First-principles data

- low-density amorphous InGaZnO4 (5.53 g/cm³), Zn atom (bonded to 4 O; 3.14 Å from the defect) at an O vacancy holding one H (charge -1; as H on metal; the missing O was bonded to 2 In and 1 Ga; nearest metals In at 1.9 Å, Ga at 1.9 Å, In at 2.1 Å, Zn at 3.9 Å and Zn at 3.9 Å): HSE06 on r²SCAN geometries (remark: such values missed their lab check; a learned potential made the glass; metals trap two of the electrons, and in HSE06 such forms are almost never as stable as charge +1; the sign means little, as η is near 1) QCC C_Q for Zn-67 22.8 MHz